Simulation summary

As measured, AlN (P63mc) has an ionisation energy of 9.5 eV (air-exposed epitaxial film, unchanged after sputter and anneal, synchrotron ARUPS).
Task: estimate the LDA result for 3C-AlN (110) (18.6-Å-thick slab).
Answer: ionization potential 5.8 eV

Experiment gives bulk CsBr (CsCl type, Pm-3m) a band gap of 7.3 eV (mostly low-temperature values).
Q: What does HSE06@PBE give for CsCl-type CsBr (110) (space group Pm-3m, #221) (9.0-Å-thick slab)?
A: The calculated band gap is 4.9 eV.

Q: What does GGA-PBE give for P_Si (site 2 of 3) in 6H-SiC (1 in every 24 substituted) (remark: doubtful)?
A: The net spin moment of the cell is 0.364 μB and the largest spin moment on one atom is 0.017 μB.

Q: What does GGA-PBE give for the (110) surface of roquesite (CuInS₂) (3.9-Å-thick slab)?
A: The surface energy is 0.3 J/m².

Task: estimate the PET-OMat-S (machine-learned potential) result for monoclinic TiMo₂ (space group P2₁/m, #11).
Answer: volume 16 Å³ per atom

Task: estimate the rVV10 result for hexagonal Sn₃WS₄Se₄ (space group P-6m2, #187).
Answer: density 5.801 g/cm³, mean distance to the nearest neighbour 2.684 Å, lattice constant a 3.619 Å, lattice constant c 24.84 Å, mean distance from W to its 6 nearest neighbours 2.552 Å and mean distance from Sn to its 6 nearest neighbours 2.729 Å

Task: estimate the PBE0@PBE result for a sheet of epsilon-InSe (space group P-6m2) (1 layer).
Answer: ionization potential 6.8 eV

Q: What does GGA-PBEsol give for V_Al⁰ (site 3 of 5) in trigonal ordered W₀.₅Mo₀.₅Al₅ (space group P312, #149) (36 atoms per supercell)?
A: The density of states within about 0.4 eV of the Fermi level is 0.279 states/eV per atom.

Q: What does rev-vdW-DF2 give for alpha-Ga₂O₃ (0001) (space group R-3c, #167) (6.7-Å-thick slab)?
A: The ionization potential is 7.5 eV.

Q: What does AM05 give for a neutral F interstitial in CdHgSe2 (space group P-4m2) (32-atom cell, from the pure elements) (remark: doubtful: it includes the strain energy of another functional's geometry)?
A: The formation energy is -1.4 eV.

Q: What does GGA-PBE give for monoclinic NaCuO₂ (010) (space group C2/m, #12) (8.3-Å-thick slab)?
A: The surface energy is 1.6 J/m².

As measured, SiO2 (phase not stated) has a mean surface energy of 0.287 J/m² (surface free energy in vacuo).
Q: What does GGA-PBE give for the (110) surface of orthorhombic tridymite (SiO2) (space group C2221) (13.0 Å film) (remark: doubtful: it includes the strain energy of another functional's geometry)?
A: The surface energy is 1.7 J/m².